Computed values

Q: What does TM give for CoPdO3 (R3c, No. 161)?
A: The density of states within about 0.2 eV of the Fermi level is 0.658 states/eV per atom.

Q: What does GGA-PBEsol give for Sc6Ru3Pd2 (Immm, No. 71)?
A: The elastic Debye temperature is 333.6 K.

Task: estimate the r²SCAN result for BaCaPb (Pnma, No. 62) (biaxially strained by -1% in the (100) plane).
Answer: longest distance from Ca to its first shell of neighbours 3.318 Å and strain normal to the (100) plane 0.636 %

Q: What does HSE give for CdHg3Te4 (I-42m) (-2% biaxial strain in the (100) plane)?
A: The calculated band gap is 0.28 eV.

Q: What does GGA-PBEsol give for Cu4InSn2Sb (Pmm2, No. 25)?
A: The formation energy is 0.02 eV/atom.

Q: What does GGA-PBEsol give for Fe3CoN4 (P-43m, No. 215)?
A: The volume is 9.3 Å³/atom.

Task: estimate the HSE result for Mg4Be3S6Se (R3m, No. 160).
Answer: volume 19.3 Å³/atom

Task: estimate the GGA-PBEsol result for NbAg8 (I4/mmm, No. 139).
Answer: density 10.48 g/cm³, mean distance to the nearest neighbour 2.841 Å, lattice constant a 8.794 Å, lattice constant c 3.916 Å and mean distance from the Nb site to its 12 nearest neighbours 2.865 Å